With DFT-HSE06, we obtain for the (110) surface of BaPdS2 [Cmcm] (11.3 Å film) an IP of 4.21 eV.
Calculations on Hf on the Ti site (HfTi) (site 3 of 3) in Ti₅B₆ [Cmmm, no. 65] (site fraction 1/20) with DFT-PBEsol yield a N(E) within ~0.4 eV of EF of 0.488 states/eV per atom.
Calculations on a (101̄0) slab of WNi₂ [P6/mmm, no. 191] (3.5 Å thick) with DFT-r2SCAN yield a net magnetic moment μ of 0.62 Bohr magnetons per atom.
Calculations on Ag5Sn [R32] with DFT-r2SCAN yield a N(E) within ~0.4 eV of EF of 0.269 states/eV per atom.
Calculations on Li2MgMnF6 [R3] with DFT-PBEsol yield a largest local spin magnetic moment μ_spin of 4.314 Bohr magnetons.
Calculations on a (112̄0) slab of La₂IrAg [R3̄m, no. 166] (6.3 Å thick) with SG4 yield a work function φ of 2.95 eV.
Calculations on a (101̄0)-oriented slab of La₂Pd₆Al (slab thickness of about 10 Å, surface indexed in the ordered cell) with DFT (LDA) yield a work function φ of 3.62 eV.
With DFT-PBEsol, we obtain for a (112̄0) slab of ordered W₀.₇₅Mo₀.₂₅C [P6̄m2, no. 187] (7.2 Å thick) a theoretical band-gap energy of 0.00 eV.
With AM05, we obtain for Au on the Ni site (AuNi) in RhNiP [P4/nmm, no. 129] (site fraction 1/8) (remark: doubtful: it includes the strain energy of another functional's geometry) a substitution energy E_sub of 3.02 eV.
Calculations on YScO₃ [R3̄, no. 148] with r2SCAN+D3(BJ)-ATM yield a ΔHf of -3.86 eV/atom.
With r2SCAN+D3(BJ), we obtain for ordered In₀.₆₂₅Ga₀.₃₇₅ [Fmmm, no. 69] (remark: doubtful: the cell and its end members may not have kept one structure) a mixing energy relative to In and Ga in the I4/mmm structure of 42.94 meV atom⁻¹.
With LDA (VWN), we obtain for HoSI [Pmmn, no. 59] a largest local spin magnetic moment μ_spin of 3.720 Bohr magnetons.
With HSEsol, we obtain for a (100) slab of SnPtO₄ [Cmmm, no. 65] (9.8 Å thick) an IP of 8.03 eV.
With DFT-r2SCAN, we obtain for Cd on the Mg site (CdMg) in Mg₂AuAg [Fm3̄m, no. 225] (site fraction 1/16) a lattice parameter along the a axis of 6.569 Å, a mean distance between the dopant and its 8 nearest neighbours of 2.888 Å and a per-atom volume change ΔV/V0 of 0.394 %.
With DFT-PBEsol, we obtain for Hf on the vanadium site (Hf_V) (next to 8 V) in V₈Rh [I4/mmm, no. 139] (site fraction 1/24) a N(E) within ~0.4 eV of EF of 1.108 states/eV per atom.
Calculations on a neutral Nb monovacancy (VNb) (5-fold site) in Hf₂Nb₂CN₂ [Imm2, no. 44] (periodic cell with 35 atoms) with DFT-HSE06 yield a N(E) within ~0.4 eV of EF of 0.347 states/eV per atom.